Computed values

ωB97M-V/SMD//B3LYP-D4 predicts that the intermediate in the aqueous cleavage of the Si-O bond of Si(NH2)3-OSiH3 (a cluster model of silicon oxynitride) by OH⁻ with N(CH3)4⁺ (3 further explicit waters, etchant at 1 mol/L, its parts already together, associative path; at this point: adduct) has a Si-O WBO (bond to leaving group) of 0.50, an IAO net charge q(Si) of the central atom of 1.73 e and an IAO charge q(O) of the leaving atom of -1.04 e.
r2SCAN+rVV10 predicts that the reaction TiCl4 → TiCl3* + Cl* (dissociative adsorption) on bare AlN(10-10) (0.93 nm² cell) (remark: this method missed its lab check on barriers; other bonds change too; the saddle covers only part of the step) has an energy barrier measured from the start of the path of 1.33 eV, a TS energy vs. separated reactants of -3.42 eV and an activation energy of the reverse reaction of 0.69 eV.
r2SCAN ΔSCF on r2SCAN+rVV10 geometries gives a C atom (in C5H8O2; bonded to 3 H and C; one of 2 alike) of reacted acetylacetone (enol) (turned into C6H11O2 (with CH3 from the slab, on Si)) on amorphous SiO2 with 2.1 OSiMe3 and 2.1 OH per nm² (coverage 0.69 per nm²) (remark: its lab check passed, but had no case like this; one small patch, and a learned potential made the glass; the surface is metastable, as it has a lower form; other products may be lower) a BE(C 1s) relative to E_vac of the surface prior to adsorption (single-line experimental calibration) of 289.45 eV.
harmonic transition-state theory on optB88-vdW//rev-vdW-DF2 gives the reaction Ru(C2H5)Cp(CO)2* → Ru(C2H5)Cp(CO)* + CO* on Ru(10-15) precovered with 1.8 (Cp) per nm² (simulation cell of 1.69 nm² in the surface plane) (remark: the same calculation in rev-vdW-DF2 missed its lab check on clean surfaces' barriers; may be too fast, as any rise to the separated fragments isn't counted) a base-10 logarithm of the forward reaction rate constant in s⁻¹ at 200 °C of 12.2, a base-10 logarithm of the forward reaction rate constant in s⁻¹ at 300 °C of 12.3, a base-10 logarithm of the forward reaction rate constant in s⁻¹ at 400 °C of 12.3 and a log10 of the reactive sticking coefficient at 300 °C, neglecting site blocking by the layer of 0.0.
ωB97M-V/C-PCM//B3LYP-D4 gives the aqueous reaction HBr + Al(OH)2(PH2)(H2O) → PH3 + AlBr(OH)2(H2O) (undissociated molecules at 1 mol/L in pure water, no explicit solvent) (remark: checked against only a few measurements) a change in Gibbs energy on reaction at 25 °C of -131.0 kJ mol⁻¹.
HSE06 on r2SCAN geometries gives an O atom (bonded to 2 In and 2 Zn; 3.26 Å from the defect) at an O vacancy holding one H (charge -1; as H on metal; the missing O was bonded to 4 In; nearest metals In at 1.8 Å, In at 1.9 Å, In at 2.1 Å, In at 2.8 Å and Ga at 3.7 Å) in amorphous phase of In-Ga-Zn-O with 5:1:3 cation stoichiometry (remark: such values missed their lab check; a learned potential made the glass; it may ionize in a larger cell; metals trap two of the electrons, and in HSE06 such forms are almost never as stable as charge +1) a ¹⁷O quadrupolar coupling constant C_Q of 2.80 MHz.
HSE06 hybrid DFT predicts that a Pd_Ga center in gallium(III) nitride (charge +1, spin 1, about C3v symmetry, nucleus: N with 4 Ga at 1.93 to 1.95 Å, 4.92 Å from the atom with the most spin, mean of 6 alike) has a site-projected net spin of p character (PAW sphere) of 0.015 electrons.
r2SCAN+rVV10 gives perovskite (KTaO3)_8 containing 4 substitutional Na at K positions (one quasi-random cell, stress-free, space group Pmm2) (remark: not checked against measurements; functionals give different space groups) an average length of the bonds to potassium of 2.791 angstrom, a shortest bond distance involving potassium of 2.670 angstrom, an effective coordination number of K of 11.6, a maximum atomic displacement of K relative to its ideal position of 0.00 angstrom, an average length of the bonds to sodium of 2.728 angstrom and a shortest bond distance involving sodium of 2.579 angstrom.
RPBE//r2SCAN+rVV10 predicts that the reaction SiH3* + H* → SiH2* + H2(g) (elimination from an adsorbed fragment; the group's H leaves with the other site's H) at two bonded surface atoms (In-H and N-SiH3) on otherwise clean InN(10-10) surface (1.61 nm² slab cell) (remark: not checked against measurements) has a reaction energy including product desorption of 1.73 eV, a ΔE(ads. products), pre-desorption reaction energy of 1.73 eV and an energy required to desorb the gaseous product of 0.00 eV.
PW6B95-D3(BJ)//ωB97X-D3(BJ) predicts that the protolytic elimination of HCl from RuHCl(CO)3 + H2 to form RuH2(CO)3 in the gas phase (remark: the same calculation in ωB97M-V missed its lab check on transition metals' reaction enthalpies) has a molar reaction enthalpy Δ_rH at T = 298 K of 84.2 kJ mol⁻¹.
ωB97M-V/SMD//B3LYP-D4 gives the aqueous cleavage of the In-N bond of [In(OH)3-NH2]⁻ (a cluster model of InN in an alkali) by H3PO4 (3 further explicit waters, etchant at 1 mol/L, a path on which the metal first binds the new group) (remark: this method missed its lab check; the metal has fewer neighbors than in many solids, so may react far more easily than its film; the metal may hold too few waters; ωB97M-V's barriers on metals are below measured ones) a Gibbs free energy barrier at 25 °C (largest rise from the reactants or any preceding minimum, including off-path minima) of 50.2 kJ mol⁻¹.
HSE06 ΔSCF on r2SCAN geometries gives an O atom (neighbours Ga at 1.81 Å (which has 4 O), Zn at 1.89 Å (4 O), Ga at 1.90 Å (3 O); 2.96 Å from the defect) at an O vacancy (charge 0; the missing O was bonded to 1 Ga and 2 Zn; nearest metals Ga at 1.5 Å, Zn at 1.8 Å, Zn at 2.1 Å, Ga at 2.8 Å and Ga at 3.3 Å) in a-Ga-Zn-O (cation ratio Ga:Zn = 1:1) (remark: not checked against measurements; a learned potential made the glass) an O 1s core-level binding energy shift relative to the O average in the defect-free film of -0.04 eV.